Simulation summary

crystal	space group	method	direct absorption onset at α = 1 μm⁻¹ [eV]	calculated absorption threshold measured from the band-gap energy [eV]	direct absorption onset at α = 10 μm⁻¹ [eV]	α_dir(589 nm) [per μm]	maximum theoretical PV efficiency for a 0.5-micrometer-thick absorber (direct absorption only) [%]
tetragonal ZrKRb2OF5	I4mm, #107	r2SCAN shifted to the HSE06 gap	6.51	0.19	7.69	0.00	0.0
orthorhombic C18H12BeN2O2S2	Aea2, #41	r2SCAN+rVV10 shifted to the HSE06 gap	3.21	0.10	3.27	0.00	2.7
monoclinic niobium vanadium oxide (NbVO4)	C2/m, #12	r2SCAN+U shifted to the HSE06 gap	2.91	0.04	3.87	0.00	5.4
orthorhombic Sr2GeO4	Ama2, #40	r2SCAN shifted to the HSE06 gap	5.16	0.19	6.25	0.00	0.0
monoclinic AgHI	C2/m, #12	r2SCAN+rVV10 shifted to the HSE06 gap	3.27	0.01	4.15	0.00	2.4
monoclinic CsAuSe2O8	C2/m, #12	r2SCAN shifted to the HSE06 gap	3.74	0.55	3.80	0.00	0.5
tetragonal strontium lead fluoride (Sr3PbF8)	I4/mmm, #139	r2SCAN shifted to the HSE06 gap	7.11	0.33	7.12	0.00	0.0
orthorhombic cesium sodium silver chloride (CsNaAg2Cl4)	I222, #23	r2SCAN+rVV10 shifted to the HSE06 gap	4.23	0.98	4.83	0.00	0.0
orthorhombic bismuth oxide (Bi2O3)	Pbcn, #60	r2SCAN shifted to the HSE06 gap	3.31	0.34	4.01	0.00	2.0
Pb6(BAs4O16)(AsO4)	P-4	r2SCAN shifted to the HSE06 gap	4.59	0.13	5.15	0.00	0.0
RbLi2CeBr6	R-3	r2SCAN+U shifted to the HSE06 gap	6.19	1.36	7.21	0.00	0.0
hexagonal ZnSrOSe	P6_3mc, #186	r2SCAN shifted to the HSE06 gap	3.21	0.02	3.86	0.00	2.7